Within LAK + Boltzmann transport with a constant mean free path, orthorhombic PtLu (space group #62) (r2SCAN-optimized geometry with lattice parameters b < c < a) (remark: not checked against measurements) is found to have a transverse orbital magnetoresistance Δρ/ρ at Bλ = 100 T nm (averaged over three axes) of 1.9 %, a transverse orbital magnetoresistance Δρ/ρ at Bλ = 1000 T nm (averaged over three axes) of 47 %, an orbital LMR at B × MFP = 100 T nm (mean of three axes) of 1.1 % and an orbital LMR at B × MFP = 1000 T nm (mean of three axes) of 24 %.